We ran DFT-r2SCAN on trigonal CrAlF$_6$ (space group P$\bar{3}$1c) and found that its largest spin moment on one atom is 2.561 μB.
We ran DFT-r2SCAN on a neutral Cd vacancy in Cd2Hg5Te7 (space group I-4m2) (28-atom cell) and found that its largest spin moment on one atom is 0.066 μB.
When triclinic CrPSe$_4$ (space group P$\bar{1}$) is calculated with rVV10, the largest spin moment on one atom is 2.895 μB.
We ran DFT-PBEsol on a film with its surfaces parallel to the (010) planes of Ti$_3$V$_2$C$_5$ (about 8 Å thick, with Cr for the outermost Ti) (remark: doubtful) and found that its largest spin moment on one atom is 0.281 μB.
We ran MS1 on the (0 0 1) surface of monoclinic NaFeGe$_2$O$_6$ (space group C2/c) (7.9 Å film) (remark: not the ground state) and found that its largest spin moment on one atom is 4.120 μB.
We ran TASK on NbVI6 (space group P-31m) and found that its largest spin moment on one atom is 2.669 μB.
We ran DFT-r2SCAN on the (1 0 0) surface of tetragonal BaTiNiAs$_2$ (space group I$\bar{4}$m2) (6.0 Å film) and found that its largest spin moment on one atom is 0.633 μB.
We ran DFT-r2SCAN on the (10$\bar{1}$0) surface of rhombohedral PdNiF$_6$ (space group R$\bar{3}$) (4.3 Å film) and found that its largest spin moment on one atom is 2.072 μB.
We ran HSE06+D3(BJ) on a 2D sheet of monoclinic VTeSe$_4$ (space group C2/m) (3 layers) and found that its largest spin moment on one atom is 1.762 μB.
We ran WC on trigonal CsCrVCl$_6$ (space group P312) and found that its largest spin moment on one atom is 3.071 μB.
We ran DFT-HSE06 on the (11$\bar{2}$0) surface of trigonal AgMnSe$_2$ (space group P$\bar{3}$m1) (3.8 Å film) and found that its largest spin moment on one atom is 4.232 μB.
When orthorhombic Mg$_2$Mn$_2$TeSe$_3$ (space group Fmm2) is calculated with CAM-B3LYP (remark: not the ground state), the largest spin moment on one atom is 4.481 μB.
We ran DFT-PBEsol on the (1 0 0) surface of alpha-HoSF (3.7 Å film) and found that its largest spin moment on one atom is 3.781 μB.
When the (1 0 0) surface of tetragonal La$_2$FeAlO$_6$ (space group I4/m) (10.8 Å film) is calculated with DFT-HSE06 (remark: not the ground state; doubtful: the result may have an error that comes from the set-up or the analysis), the largest spin moment on one atom is 4.131 μB.
When a neutral Po vacancy in Ba2PoMnO6 (space group Fm-3m) (40-atom cell) is calculated with r2SCAN0 (remark: not the ground state), the largest spin moment on one atom is 3.184 μB.
We ran HSE12 on the (0 0 1) surface of cubic CrAsSe (space group P2$_1$3) (12.1 Å film) and found that its largest spin moment on one atom is 3.230 μB.
We ran DFT-r2SCAN on a (010) film of CdNiF4 (about 10 Å thick ({110} on the underlying tetragonal axes), with H for the outermost F) and found that its largest spin moment on one atom is 1.754 μB.
When rhombohedral Mg$_{14}$CoGe$_{13}$O$_{42}$ (space group R3) is calculated with vdW-DF, the largest spin moment on one atom is 0.821 μB.
When trigonal Mo$_3$VSeTe$_7$ (space group P3m1) is calculated with DFT (LDA) (remark: doubtful: the moment doesn't fit the electron count, so bands are partly filled on this k-mesh), the largest spin moment on one atom is 1.018 μB.
When Cu5As2O10 (space group P-1) is calculated with DFT-r2SCAN, the largest spin moment on one atom is 0.700 μB.
We ran revM11 on Sb replacing Te in monoclinic CdGa$_2$Se$_2$Te$_2$ (space group C2) (1 in 10) (remark: doubtful: the result may have an error that comes from the set-up or the analysis) and found that its largest spin moment on one atom is 0.526 μB.
We ran DFT-r2SCAN on the (100) surface of VO2 (space group P-1) (4.6 Å film) and found that its largest spin moment on one atom is 0.780 μB.
We ran DFT-r2SCAN on Ti2VO6 (space group P42/mnm) and found that its largest spin moment on one atom is 0.846 μB.
We ran HSE12s on the (11-20) surface of AuCrTe2 (space group R-3m) (9.9 Å film) and found that its largest spin moment on one atom is 3.787 μB.